compound	space group	system	method	remark	result	lab value
AgCuAl$_{2}$Te$_{4}$	I-42m	-	SCAN	-	formation energy from the elements -0.36 eV/atom	-
TiRhCu	C2/c	-	rMS-RPBEl	-	volume per atom 13.9 Å3/atom	-
LiTi$_{2}$As$_{3}$	P-4m2	-	OFR2	-	formation energy from the elements -0.69 eV/atom	-
LaZn$_{2}$InGe	Imm2	-	HSE06	doubtful: it includes the strain energy of another functional's geometry	formation energy from the elements -0.47 eV/atom	-
Mg$_{4}$CdO$_{5}$	C2/m	-	PBEsol	-	Debye temperature (elastic) 689.5 K	-
K$_{2}$GaYO$_{4}$	P2/m	-	PBEsol	-	B$_{0}$ 98 GPa	-
ZrV$_{2}$CuN	P4/mmm	-	PBEsol	-	formation energy from the elements -0.63 eV/atom	-
ordered In₀.₂₅Ga₀.₂₅Al₀.₅Sb	P-4m2	-	EV93	doubtful	electron band mass 0.14 mₑ	-
K3RbBr4	Cmmm	on the lattice of K3RbCl4	PBEsol	-	total (electronic + ionic) dielectric constant 4.4	-
Y3PdAl3Ge2	P-62m	-	PBEsol	-	density of states within about 0.2 eV of the Fermi energy 0.440 states/eV per atom; Voigt–Reuss–Hill shear modulus 61.19 GPa; VRH Young's modulus 151.5 GPa; elastic stiffness constant C$_{11}$ 151.7 GPa; elastic stiffness constant C$_{12}$ 65.74 GPa; elastic stiffness constant C$_{13}$ 63.07 GPa	-
Cd2Hg2ZnS5	R3m	-	PET-OMat-S (machine-learned potential)	-	lowest q = 0 optical phonon frequency ν$_{opt}$ (minus sign if imaginary) 22.58 cm⁻¹	-
La$_{4}$Se$_{3}$SCl$_{4}$	Pm	+2.4% biaxial strain in the (001) plane	PBEsol	-	theoretical band gap 1.18 eV	-
KNi$_{2}$Se$_{2}$	I4/mmm	at 8 GPa	HSE06	-	density of states within about 0.2 eV of the Fermi energy 0.605 states/eV per atom	-
CdMgSn	P4/nmm	-	rVV10	-	B$_{0}$ 41 GPa	-
NbNiPt	C2/c	+4.5% biaxial strain in the (001) plane	PBEsol	-	theoretical band gap 0.00 eV	-
La$_{2}$Y$_{2}$O$_{4}$TeSe	Amm2	-	PBEsol	-	volume per atom 19.4 Å3/atom	-
ZnLi$_{3}$	Pm-3m	-	HSEsol	without LO-TO splitting	maximum zone-center phonon frequency (no LO-TO splitting) 404 cm⁻¹	-
Hf2ZrTe5Se	Cm	-	r²SCAN+D3(BJ)	-	theoretical band gap 0.00 eV	-
ZnIn2S2Se2	P1	-	PBEsol	-	lowest q = 0 optical phonon frequency ν$_{opt}$ (minus sign if imaginary) 71.52 cm⁻¹	-
InGa$_{2}$Sb$_{3}$	P6$_{3}$mc	-	N12	without LO-TO splitting	maximum zone-center phonon frequency (no LO-TO splitting) 207 cm⁻¹	-
LiCuGa$_{2}$Se$_{4}$	I-4	+1.5% uniaxial strain along [110]	PBEsol	doubtful	relative permittivity ε$_{r}$ (electronic contribution, averaged over directions) 8.439; direction-averaged n(0) 2.905	-
Sn$_{3}$Ge$_{5}$	Cm	+3% biaxial strain in the (001) plane, other dimensions held	MACE-MPA-0 (machine-learned potential)	-	total energy per atom referenced to zero strain 16.57 meV per atom; average in-plane stress (tensile positive) 2.922 GPa	-
HfPtS3Te	P3m1	-	PBEsol	doubtful: it includes the strain energy of another functional's geometry	formation energy from the elements -0.85 eV/atom	-
ZrAuAl	F-43m	-	PBEsol	doubtful: two programs disagree under PBEsol	volume per atom 20.3 Å3/atom	-
BaMgIn3	I-4m2	+0.5% biaxial strain in the (001) plane	vdW-DF-C09	-	density of states within about 0.2 eV of the Fermi energy 0.329 states/eV per atom; total energy per atom referenced to zero strain 0.397 meV per atom; average in-plane stress (tensile positive) 0.330 GPa	-
B$_{2}$NP	P-4m2	+1% uniaxial strain along [001]	PBEsol	-	volume per atom 8.7 Å3/atom	-
Mg$_{2}$Zn$_{3}$S$_{4}$Se	I-4m2	-	PBEsol	-	elastic stiffness constant C$_{33}$ 90.70 GPa; elastic stiffness constant C$_{44}$ 29.36 GPa; polycrystalline Poisson's ratio ν (Hill average) 0.339; isotropic aggregate V$_{P}$ 5.274 km/s; S-wave velocity of the polycrystalline material 2.605 km/s; Debye temperature (elastic) 315.1 K	-
NbGaF$_{6}$	P312	+1.6% biaxial strain in the (0001) plane, other dimensions held	HSE03	-	theoretical smallest direct gap 4.109 eV	-
YAu	Cmcm	-	PBEsol	-	density of states within about 0.2 eV of the Fermi energy 0.710 states/eV per atom; ⟨v$_{F}$⟩ 3.673 10⁵ m/s	-
LN-type zinc metastannate	-	+2% biaxial strain in the (11-20) plane	PET-OMAD-S+D3(BJ) (machine-learned potential)	-	volume per atom 11.3 Å3/atom	-
FeAl (iron monoaluminide)	Imma	+3% biaxial strain in the (001) plane	r2SCAN	-	lattice parameter a 3.228 Å; unit-cell parameter b 4.132 Å; unit-cell parameter c 7.951 Å; density ρ 5.187 g cm⁻³; mean NN distance 2.490 Å; shortest Fe–neighbor distance in the first coordination shell 2.408 Å	unstrained FeAl (Pm-3m): density = 5.56 g/cm³
Zn$_{3}$CdSSe$_{2}$Te	P1	+1.6% uniaxial strain along [001], other dimensions held	r2SCAN	-	total energy per atom referenced to zero strain 1.907 meV per atom; applied uniaxial stress (σ > 0 for tension) 1.528 GPa	-